[r2SCAN+rVV10] SnS-type GeS monolayer, at -2% strain along the armchair axis with the other axis held, in a form with the polar displacement turned along the zigzag axis, on the polar form's lattice (remark: not checked against measurements): energy measured from that of the polar phase = 738.43 meV per 4-atom cell
[r²SCAN] an SnS-type monolayer of SnS, at +4% strain along the zigzag axis with the other axis held, in a form with no polar shift, on the polar form's lattice (remark: not checked against measurements): energy measured from that of the polar phase = 239.25 meV per 4-atom cell
[r²SCAN] an SnS-type monolayer of GeSe, at -1% biaxial strain, in a form with the cell's two metals shifted opposite ways, on the polar form's lattice (remark: not checked against measurements; the gap closes away from the polar form, so it's sensitive to the k-mesh): energy measured from that of the polar phase = 234.22 meV per 4-atom cell
[r2SCAN+rVV10] an SnS-type monolayer of SnSe, at +4% biaxial strain, in a form with no polar shift, on the polar form's lattice (remark: not checked against measurements): energy measured from that of the polar phase = 198.42 meV per 4-atom cell
[GGA-PBEsol] SnS-type SnTe monolayer, in a form with no polar shift, on its own relaxed lattice (remark: not checked against measurements; it has no polar well): energy measured from that of the polar phase = 0.00 meV per 4-atom cell